Computed values

Rhenium replacing indium (Re_In) in cubic InP in F-43m (charge 0, atom: In with 4 P at 2.56 to 2.61 Å, 4.1 Å from the defect) was studied in PBEsol ΔSCF on r²SCAN geometries (remark: such values missed their lab check, which had only other elements; one k-point can split like atoms by about 0.3 eV), where its core-level In 3d binding-energy shift (relative to the perfect crystal) equals -0.14 eV.

An In atom (neighbours O at 2.10, 2.13, 2.14 and 2.15 Å; H at 1.85 Å; nearest metal In at 3.15 Å; 1.85 Å from the defect) at an O vacancy with one H 2.5 Å away (charge -1; as H on metal; the missing O was bonded to 4 In; the metals nearest to the vacant site are In at 1.9 Å, In at 2.0 Å, In at 2.0 Å, In at 2.4 Å and In at 3.7 Å) in a-InGaZnO (In:Ga:Zn = 4:1:1) was studied in r²SCAN ΔSCF (remark: not checked against measurements; a learned potential made the glass; the structure isn't a minimum in HSE06; it may ionize in a larger cell; metals trap two of the electrons, and in HSE06 such forms are almost never as stable as charge +1; includes a lasting rearrangement of the glass; without the cell's charged background, about 0.2 eV higher per unit of positive charge), where its core-level In 3d binding-energy shift (relative to its element's mean in the defect-free film) equals -0.02 eV.

An In atom (neighbours O at 2.04, 2.10, 2.11, 2.12 and 2.22 Å; nearest metal Ga at 3.09 Å) in a-InGaZnO (In:Ga:Zn = 1:4:1) (defect-free, quenched sample 3) was studied in r²SCAN ΔSCF (remark: not checked against measurements; a learned potential made the glass), where its core-level In 3d binding-energy shift (relative to its element's mean in the defect-free film) equals -0.03 eV.

Within HSE06 ΔSCF on r²SCAN geometries, the nearest metal to an H on metal at interstitial H (charge -1) in amorphous indium zinc oxide with an atomic In:Zn ratio of 5:1 (remark: not checked against measurements; a learned potential made the glass; without the cell's charged background, about 0.2 eV higher per unit of positive charge; some sites aren't minima in HSE06; some sites include a lasting rearrangement of the glass; most sites probably have a lower form) is found to have a core-level In 3d binding-energy shift (relative to its element's mean in the defect-free film, mean over 25 sites where that is In) of -0.11 eV, a core-level In 3d binding-energy shift (relative to its element's mean in the defect-free film, lowest of 25 sites where that is In) of -0.80 eV, a core-level In 3d binding-energy shift (relative to its element's mean in the defect-free film, highest of 25 sites where that is In) of 0.32 eV, a core-level In 3d binding-energy shift (relative to its element's mean in the defect-free film, mean over the 6 sites where it's bonded to 4 O and 1 H) of -0.12 eV and a core-level In 3d binding-energy shift (relative to its element's mean in the defect-free film, mean over the 18 sites where it's bonded to 5 O and 1 H) of -0.11 eV.

Within LAK ΔSCF on r²SCAN geometries, an In atom (with a share of the trapped electrons; neighbours O at 2.15, 2.22, 2.23 and 2.55 Å; nearest metal In at 3.05 Å; 1.82 Å from the defect) at an O vacancy with one H 4.3 Å away (charge -1; as H on metal; the missing O was bonded to 2 In and 1 Ga; the metals nearest to the vacant site are In at 1.8 Å, In at 2.0 Å, In at 2.2 Å, In at 2.3 Å and In at 3.8 Å) in amorphous indium gallium oxide with an atomic In:Ga ratio of 2:1 (remark: not checked against measurements; a learned potential made the glass; it may ionize in a larger cell; metals trap two of the electrons, and in HSE06 such forms are almost never as stable as charge +1; without the cell's charged background, about 0.2 eV higher per unit of positive charge) is found to have a core-level In 3d binding-energy shift (relative to its element's mean in the defect-free film) of -0.15 eV.